r2SCAN on HSE06 geometries run on bixbyite indium(III) oxide, zinc-germanium pair (Zn_In–Ge_In), charge +1, spin 1/2, on the In site with 6 O at a mean 2.18 Å and the In site with 6 O at a mean 2.19 Å, about C1 symmetry, nucleus: In with 6 O at 2.14 to 2.26 Å, 4.71 Å from the atom with the most spin (remark: a lower, rearranged state exists) finished: ¹¹⁵In nuclear quadrupole coupling constant = 91.9 MHz, spin density integrated over the atom's Voronoi cell = -0.001 electrons